Computed values

Boltzmann equation in r2SCAN+U predicts that Sr₃Fe₂O₅ [#71] (remark: without scattering by spins) has a κ_L,max/κ_L,min at 600 K from the r²SCAN+U phonon BTE of 1.56, a smallest principal value of the lattice thermal conductivity tensor at 600 K from the Boltzmann transport equation with r²SCAN+U of 2.26 W m-1 K-1 and a r2SCAN+U direction-averaged lattice thermal conductivity κ_L at 600 K of 2.88 W m-1 K-1.